First-principles data

Zr₄CN₃(010) slab [C2/m, #12], 8.0 Å film by r²SCAN => calculated band gap 0.0 eV
CdP₂SnS₆ [R3̄, #148] by DFT-LDA => calculated band gap 1.3 eV
AlP(0001) slab [R3̄m, #166], 13.2 Å film by HSE => calculated band gap 0.0 eV [observed: bulk AlP (zinc blende, F-43m): band gap = 2.43 eV (298 K)]
SnSiO₄ [Immm, #71] by r2SCAN+rVV10 => calculated band gap 3.1 eV